| Crystal | Symmetry | Case | Method | Remark | Workfunction [eV] |
|---|---|---|---|---|---|
| (10-10) Al1 Au6 Ba2 Mg1 surface | R-3m | t_film = 7.9 Å | HSE06 | - | 3.69 |
| (110) Au1 Fe1 Pd2 surface | P4/mmm | t_film = 5.9 Å | PBEsol | - | 5.01 |
| Rh2Ni3 | - | (001) film, about 13 Å thick ({110} on the underlying cubic axes), with Pt for the outermost Ni | r²SCAN | doubtful | 5.51 |
| (0001) Co2 Cu1 Sc4 surface | R-3m | t_film = 21.1 Å | optB86b-vdW | - | 2.96 |
| (010) Sb1 Sc6 Se5 surface | C2/m | t_film = 17.4 Å | HSE06 | - | 3.01 |
| Zr2Ni4InGa | P-3m1 | (10-10) surface, 10.8 Å film | PBEsol | - | 3.88 |
| Nb3PdS6 | R-3 | (11-20) surface, 11.6 Å film | HSE12s | - | 5.43 |
| (10-10) Al1 As2 Hf6 surface | P-62m | t_film = 18.8 Å | r²SCAN | - | 3.70 |
| MoAl4 | I4/m | (110) surface, 9.3 Å film | r2SCAN+SOC | - | 4.11 |
| (100) In5 Pt1 surface | I4/mcm | t_film = 3.5 Å | HISS | - | 4.04 |
| Fe2Co3 | - | (0001) film, about 10 Å thick ({111} on the underlying cubic axes) | LDA | not the ground state | 5.47 |
| (10-10) C14 NbCr2 surface | - | t_film = 4.2 Å | PBEsol | - | 4.29 |
| Mg5Sb | Cmmm | (100) surface, 6.6 Å film | BEEF-vdW | - | 3.98 |
| Au1 In2 Pd1 | - | (110) slab, t ≈ 12 Å, outermost In atoms replaced with Cu | HSE06 | - | 4.65 |
| (100) Cu1 Ge2 La1 Rh1 surface | I-4m2 | t_film = 8.4 Å | HSE06 | - | 3.69 |
| Sc4Ru3Ga | R-3m | (10-10) surface, 5.2 Å film | WC | - | 3.10 |
| (110) Al4 Rh1 Ru3 surface | P4/mmm | t_film = 8.4 Å | r2SCAN+SOC | - | 4.76 |
| TiCu3 | Pmmn | (100) surface, 4.3 Å film | WC | - | 4.23 |
| Ir1 Pt2 S6 | C2/m | two-dimensional (2D) nanosheet, 2-layer-thick film | LDA | - | 6.16 |
| (11-20) Ag1 Al1 Cu5 Pt1 surface | R3m | t_film = 4.2 Å | vdW-DF-C09 | - | 4.63 |
| (110) Ag8 Pd1 surface | I4/mmm | t_film = 12.1 Å | r²SCAN | - | 4.26 |
| Bi1 F1 Se2 Sr1 | - | Si_Bi center in a sheet, 1/4 substitution | optPBE-vdW | doubtful | 4.71 |
| (001) Rh3 W1 surface | Pmmn | t_film = 14.2 Å | rev-vdW-DF2 | - | 5.03 |
| CaIrSn3 | I4mm | (100) surface, 4.7 Å film | MVS | - | 4.17 |